{"compound": "Lu2UO6(110)", "space_group": "#71", "method": "r²SCAN", "valence band maximum below the vacuum level [eV]": 6.60}
{"compound": "LuBi2O4Cl(001)", "space_group": "#123", "method": "r²SCAN", "valence band maximum below the vacuum level [eV]": 6.79}